| formula | space group | system | functional | result | experiment |
|---|---|---|---|---|---|
| Ru3Se5F2 | P21, No. 4 | - | r2SCAN+rVV10 | density 7.03 g/cm³; energy above competing phases 43 meV/atom; cohesive energy 4.39 eV/atom | - |
| NiCoMoS4 | P4122, No. 91 | - | r2SCAN+rVV10 | density 5.26 g/cm³; energy above competing phases 123 meV/atom; cohesive energy 4.62 eV/atom; states at Fermi level 0.45 per eV per atom | - |
| Co3MnTa4Te8 | P3m1 | - | r2SCAN+rVV10 | density 8.48 g/cm³; energy above competing phases 77 meV/atom; cohesive energy 4.83 eV/atom; states at Fermi level 0.21 per eV per atom | - |
| Y4B | P-31m, No. 162 | - | r2SCAN | density 4.40 g/cm³; energy above competing phases 58 meV/atom; cohesive energy 4.67 eV/atom; states at Fermi level 0.74 per eV per atom | - |
| MgAl3O | P3m1, No. 156 | spin-restricted | r2SCAN | density 2.73 g/cm³; cohesive energy 4.15 eV/atom; states at Fermi level 0.257 per eV per atom | - |
| MgRu3Sb3 | P2/m, No. 10 | - | r2SCAN+rVV10 | density 9.22 g/cm³; energy above competing phases 110 meV/atom; cohesive energy 4.49 eV/atom; states at Fermi level 0.31 per eV per atom | - |
| MgSb2SiTe6 | P-3, No. 147 | - | r2SCAN+rVV10 | density 5.53 g/cm³; energy above competing phases 35 meV/atom; cohesive energy 3.00 eV/atom | - |
| NiSb3O6 | P42, No. 77 | - | r2SCAN+U+rVV10 | density 5.56 g/cm³; energy above competing phases 89 meV/atom | - |
| Ba2Ru2ZnSb4 | P4/nmm, No. 129 | - | r2SCAN | density 6.87 g/cm³; energy above competing phases 94 meV/atom; cohesive energy 3.75 eV/atom; states at Fermi level 0.40 per eV per atom | - |
| NbSbSe4 | P3 | - | r2SCAN+rVV10 | density 5.82 g/cm³; energy above competing phases 35 meV/atom; cohesive energy 4.00 eV/atom; states at Fermi level 0.22 per eV per atom | - |
| Sb2O5 | C2/c, No. 15 | - | r2SCAN+U | density 6.65 g/cm³ | density = 6.7 g/cm³ |
| AuAlWO6 | P1, No. 1 | - | r2SCAN | density 7.70 g/cm³; energy above competing phases 101 meV/atom; cohesive energy 5.44 eV/atom | - |
| W19MoSi4 | P4/mmm | - | r2SCAN | density 16.77 g/cm³; energy above competing phases 2 meV/atom; cohesive energy 7.42 eV/atom; states at Fermi level 0.30 per eV per atom | - |
| Lu2Fe3Si4 | Cmcm, No. 63 | - | r2SCAN | density 7.53 g/cm³; energy above competing phases 30 meV/atom; cohesive energy 5.14 eV/atom; states at Fermi level 0.32 per eV per atom | - |
| Tc5RuSb | P21/m, No. 11 | - | r2SCAN | density 11.32 g/cm³; energy above competing phases 172 meV/atom; cohesive energy 5.64 eV/atom; states at Fermi level 0.85 per eV per atom | - |
| Au2InSn2Si3 | P-3m1, No. 164 | - | r2SCAN | density 7.50 g/cm³; energy above competing phases 72 meV/atom; cohesive energy 3.76 eV/atom; states at Fermi level 0.21 per eV per atom | - |
| ZrVTe4 | Pnma, No. 62 | - | r2SCAN+rVV10 | density 6.43 g/cm³; energy above competing phases 117 meV/atom; cohesive energy 4.17 eV/atom; states at Fermi level 0.52 per eV per atom | - |
| WMnIr2 | Pmm2, No. 25 | - | r2SCAN | density 17.97 g/cm³; energy above competing phases 82 meV/atom; cohesive energy 6.67 eV/atom; states at Fermi level 0.51 per eV per atom | - |
| Y3InN4 | Pm-3m, No. 221 | - | r2SCAN | density 6.37 g/cm³; cohesive energy 5.66 eV/atom; states at Fermi level 0.005 per eV per atom | - |
| Cu2V6O15 | C2/m, No. 12 | - | r2SCAN | density 4.22 g/cm³; energy above competing phases -5 meV/atom; cohesive energy 5.70 eV/atom; states at Fermi level 0.16 per eV per atom | - |
| Cu12ZrV4Se16 | I-43m | - | r2SCAN | density 5.36 g/cm³; energy above competing phases 136 meV/atom; cohesive energy 3.90 eV/atom; states at Fermi level 0.21 per eV per atom | - |
| Zr2GeN4 | Pmma, No. 51 | - | r2SCAN | density 5.92 g/cm³; cohesive energy 6.15 eV/atom; states at Fermi level 0.089 per eV per atom | - |
| Mg2Ge2O4(O2) | Pmma, No. 51 | - | r2SCAN | density 3.49 g/cm³; energy above competing phases 627 meV/atom; cohesive energy 4.55 eV/atom | Mg2Ge2O4(O2) (ilmenite, R-3): density = 4.97 g/cm³ |
| Li5SbSe | P63/mmc, No. 194 | - | r2SCAN | density 2.90 g/cm³; energy above competing phases 33 meV/atom; cohesive energy 2.86 eV/atom | - |
| HgNi3O4 | Pmmm, No. 47 | - | r2SCAN+U | density 8.65 g/cm³; energy above competing phases 184 meV/atom; states at Fermi level 0.01 per eV per atom | - |
| FeRhO2(SO4) | P1, No. 1 | - | r2SCAN+U+rVV10 | density 4.88 g/cm³; energy above competing phases 69 meV/atom | - |
| ScHf2N | P21/m, No. 11 | - | r2SCAN | density 9.92 g/cm³; energy above competing phases 52 meV/atom; cohesive energy 6.43 eV/atom; states at Fermi level 0.56 per eV per atom | - |
| CuNi4Se5 | Pmmn, No. 59 | - | r2SCAN+rVV10 | density 6.95 g/cm³; energy above competing phases 32 meV/atom; cohesive energy 4.03 eV/atom; states at Fermi level 0.34 per eV per atom | - |
| Ti7Tc3O20 | I41md, No. 109 | - | r2SCAN+U | density 4.93 g/cm³; energy above competing phases 9 meV/atom | - |
| FeRuIr | P3m1, No. 156 | - | r2SCAN | density 14.42 g/cm³; energy above competing phases 168 meV/atom; cohesive energy 5.99 eV/atom; states at Fermi level 0.75 per eV per atom | - |
| Ti3NbGe2 | Amm2, No. 38 | - | r2SCAN | density 6.46 g/cm³; energy above competing phases -4 meV/atom; cohesive energy 5.37 eV/atom; states at Fermi level 0.33 per eV per atom | - |
| NiCoSnO5 | P21/c, No. 14 | - | r2SCAN+U+rVV10 | density 6.62 g/cm³; energy above competing phases 60 meV/atom | - |